First-principles data

adsorbate-free Mo(110), surface Mo atom (bonded to H and 10 Mo, and to C of the adsorbate; level with the adsorbate-free surface's top heavy atom; one of 2 alike) beside reacted SiMe2(NMe2)2 (split into C5H15N2Si (on Mo) and CH3 (on Mo)), surface concentration Γ = 0.89 nm⁻²; r2SCAN ΔSCF on r2SCAN+rVV10 geometries (remark: its lab check passed, but had no case like this; other products may be lower); core-level Mo 3d5/2 binding energy (from the Fermi level, calibrated to one measured line): 227.73 eV; core-level Mo 3d5/2 binding-energy shift (relative to the substrate's own line): -0.16 eV; initial-state part of the Mo 3d5/2 shift (relative to the substrate's own line): -0.05 eV; final-state (screening) part of the Mo 3d5/2 shift (relative to the substrate's own line): -0.11 eV